DFT results

G₀W₀@r2SCAN run on luzonite-type In0.75Ga0.25As [No. 215] finished: hole complexity factor (G0W0) = 1.8, single-shot GW effective mass of holes in the lightest direction = 0.48 m0, G0W0 hole effective mass along the heaviest direction = 0.48 m0, assured hole complexity factor (G0W0) = 1.8, assured hole density-of-states effective mass (G0W0) = 0.72 m0
G₀W₀@r2SCAN run on ordered Ba0.8Sr0.2HfO3 [No. 166] finished: hole complexity factor (G0W0) = 4.3, single-shot GW effective mass of holes in the lightest direction = 1.93 m0, G0W0 hole effective mass along the heaviest direction = 1.97 m0, assured hole complexity factor (G0W0) = 3.2, assured hole density-of-states effective mass (G0W0) = 3.87 m0
G₀W₀@r2SCAN run on K4Hf5O12 [No. 164] finished: hole complexity factor (G0W0) = 1.6, single-shot GW effective mass of holes in the lightest direction = 1.55 m0, assured hole complexity factor (G0W0) = 1.6, assured hole density-of-states effective mass (G0W0) = 3.13 m0
G₀W₀@r2SCAN run on pre-perovskite PbTiO3 [No. 87] finished: hole complexity factor (G0W0) = 1.0, single-shot GW effective mass of holes in the lightest direction = 1.19 m0, G0W0 hole effective mass along the heaviest direction = 2.17 m0, assured hole complexity factor (G0W0) = 1.0, assured hole density-of-states effective mass (G0W0) = 1.37 m0
G₀W₀@r2SCAN run on LiCaBi [No. 62] finished: hole complexity factor (G0W0) = 1.0, single-shot GW effective mass of holes in the lightest direction = 0.11 m0, G0W0 hole effective mass along the heaviest direction = 0.46 m0, assured hole complexity factor (G0W0) = 1.0, assured hole density-of-states effective mass (G0W0) = 0.20 m0
G₀W₀@r2SCAN run on NaInTe2 [I4/mcm] finished: hole complexity factor (G0W0) = 3.4, single-shot GW effective mass of holes in the lightest direction = 0.53 m0, G0W0 hole effective mass along the heaviest direction = 0.73 m0, assured hole complexity factor (G0W0) = 3.4, assured hole density-of-states effective mass (G0W0) = 1.32 m0
G₀W₀@r2SCAN run on ordered Mg0.25Zn0.75O [No. 8] finished: hole complexity factor (G0W0) = 1.4, single-shot GW effective mass of holes in the lightest direction = 1.42 m0, G0W0 hole effective mass along the heaviest direction = 3.71 m0, assured hole complexity factor (G0W0) = 1.4, assured hole density-of-states effective mass (G0W0) = 2.36 m0
G₀W₀@r2SCAN run on Zr3SnO8 [No. 215] finished: hole complexity factor (G0W0) = 10.0, single-shot GW effective mass of holes in the lightest direction = 3.80 m0, G0W0 hole effective mass along the heaviest direction = 3.80 m0, assured hole complexity factor (G0W0) = 10.0, assured hole density-of-states effective mass (G0W0) = 13.56 m0